DFT results

Task: estimate the DD-r²SCAN result for Ti on Hf's site in monoclinic HfO2 (P21/c) (in its lowest form at each charge) (remark: the supercell may bias an open shell's anisotropy; not checked against measurements).
Answer: lowest principal value of the elastic dipole (positive if it expands the crystal) (charge +1, Fermi level at the valence band top) -11.8 eV, middle principal value of the elastic dipole (positive if it expands the crystal) (charge +1, Fermi level at the valence band top) -6.1 eV and highest principal value of the elastic dipole (positive if it expands the crystal) (charge +1, Fermi level at the valence band top) -4.3 eV

Task: estimate the DD-r²SCAN result for the complex formed by boron on the aluminum site and oxygen on the nitrogen site (B_Al–O_N) in wurtzite AlN (in its lowest form at each charge) (remark: not checked against measurements).
Answer: lowest principal value of the elastic dipole (positive if it expands the crystal) (charge +1, Fermi level at the valence band top) -17.8 eV, middle principal value of the elastic dipole (positive if it expands the crystal) (charge +1, Fermi level at the valence band top) -11.2 eV and highest principal value of the elastic dipole (positive if it expands the crystal) (charge +1, Fermi level at the valence band top) -1.1 eV

Task: estimate the DD-r²SCAN result for the complex formed by a substitutional carbon impurity and interstitial nitrogen (C_Si–N_i) in diamond cubic Si (in its lowest form at each charge).
Answer: lowest principal value of the elastic dipole (positive if it expands the crystal) (charge -1, Fermi level at the valence band top) -15.5 eV, middle principal value of the elastic dipole (positive if it expands the crystal) (charge -1, Fermi level at the valence band top) -14.9 eV and highest principal value of the elastic dipole (positive if it expands the crystal) (charge -1, Fermi level at the valence band top) 2.9 eV

Task: estimate the r²SCAN result for the complex formed by carbon on the silicon site and fluorine on the carbon site (C_Si–F_C) in 4H-SiC (P63mc) (in its lowest form at each charge) (remark: not checked against measurements).
Answer: lowest principal value of the elastic dipole (positive if it expands the crystal) (charge 0) -22.6 eV, middle principal value of the elastic dipole (positive if it expands the crystal) (charge 0) 3.4 eV and highest principal value of the elastic dipole (positive if it expands the crystal) (charge 0) 9.7 eV